Formula	Space group	System	Method	Remark	Result
triclinic CoSb₂O₃Br₂	P1̄, No. 2	nanosheet, number of layers: 1	r²SCAN+rVV10	not the ground state	directionally averaged hole effective mass (harmonic mean) 1.421 m_e; largest atomic spin magnetic moment 2.541 μ_B
Mn3PtS8	R-3m	sheet, 2 layers	HISS	-	directionally averaged hole effective mass (harmonic mean) 0.471 m_e; largest atomic spin magnetic moment 3.548 μ_B
trigonal TlNO₂ (thallium nitrite)	P3₁21, No. 152	-	MGGAC	-	directionally averaged hole effective mass (harmonic mean) 1.298 m_e
monoclinic Mg₃LuSc₂N₃O₃	C2/m, No. 12	-	HISS	-	directionally averaged hole effective mass (harmonic mean) 0.361 m_e; G_VRH 148.5 GPa; modulus of elasticity (Hill average) 353.7 GPa; highest Gamma-point phonon wavenumber of the calculated cell 669.1 cm-1; mixing energy relative to MgScNO and MgLuNO in the P4/mmm structure 10.36 meV/atom; Poisson's ratio νH in the Hill approximation 0.191